| crystal | symmetry | case | method | energy of the highest-frequency phonon mode [meV] |
|---|---|---|---|---|
| YAl2Ge2 | P-3m1, trigonal | - | r²SCAN | 40 |
| TiNiIrZn | I-4m2 | - | r²SCAN | 39 |
| Sc2Ir5P2 | P4/mmm, tetragonal | - | PBEsol + SOC | 64 |
| Sr2Rh5B4 | Fmmm, orthorhombic | - | r²SCAN | 83 |
| In2Ti5N3 | R-3m | - | r²SCAN | 72 |
| WAlB MAB phase | - | - | PBEsol + SOC | 96 |
| Zr2NiP2 | P63/mmc, hexagonal | - | r²SCAN | 55 |
| zinc-blende MgS | - | CB electrons | PBEsol on HSE06 bands | 54 |
| Sc3Ru2Zn | P4/mmm, tetragonal | - | r²SCAN | 39 |
| Mg5PdAg4 | P4/mmm, tetragonal | - | r²SCAN | 35 |
| Sc3Sb2Te | P63/mmc, hexagonal | - | PBEsol + SOC | 30 |
| CrB-type NbB | Cmcm, orthorhombic | - | r²SCAN | 82 |
| CaPtSi | P213, cubic | - | r²SCAN | 52 |
| ZrGa2 | Cmmm, orthorhombic | - | r²SCAN | 32 |
| Pd5Se4 | P21/c, monoclinic | - | GGA-PBEsol | 31 |
| YSi3 | I4/mmm, tetragonal | - | r²SCAN | 50 |
| BiIn3Te2 | I4/mmm | - | PBEsol + SOC | 16 |
| Co3SnGe2 | P6/mmm, hexagonal | - | r²SCAN | 44 |
| Ho2CdGe2 | P4/mbm, tetragonal | - | r²SCAN | 31 |
| tetragonal YC2 | I4/mmm | - | r²SCAN | 210 |
| TlBi2 | P6/mmm, hexagonal | - | PBEsol + SOC | 10 |
| C15 Laves phase BaPd2 | Fd-3m, cubic | - | r²SCAN | 23 |
| NbMo7 | P4/mmm, tetragonal | - | r²SCAN | 34 |
| L21 YPd2Sn | - | - | r²SCAN | 23 |
| MgPdBi | F-43m, cubic | - | r²SCAN | 26 |
| Ti5Ge4 | Pnma | - | GGA-PBEsol | 44 |
| Ir2P | Fm-3m | - | PBEsol + SOC | 53 |
| CaAg8Zn4 | I4/mmm, tetragonal | - | r²SCAN | 29 |
| ScO | Pmmn, orthorhombic | - | r²SCAN | 65 |
| Co7NiSi16 | Fm-3m | - | r²SCAN | 50 |
| SmMgPd | P-62m | - | r²SCAN | 34 |
| Sr2Sn2AsP | P4mm, tetragonal | - | r²SCAN | 42 |